{"formula": "Hf2Ta5C7", "sg": "R-3m", "xc": "PBEsol", "density of states within about 0.4 eV of the Fermi energy [states/eV per atom]": 0.284}